Simulation summary

rhombohedral LaGaO3 (R-3c) (+0.75% biaxial strain in the (0001) plane) was studied in r2SCAN, where its calculated Eg^dir equals 4.439 eV. As measured, unstrained LaGaO3 (orthorhombic perovskite, Pnma) has a band gap of 4.4 eV.
Within r2SCAN, MoW3VC4N (Cm) is found to have an average volume per atom of 10 Å³ per atom.
Within PET-OMat-S (machine-learned potential), TaSi5C6 (P3m1) is found to have a stiffness matrix element C44 of 88.89 GPa.
Within LDA, Cr2Na6O8BrCl (P4mm) is found to have an electron effective mass of 2.37 m0.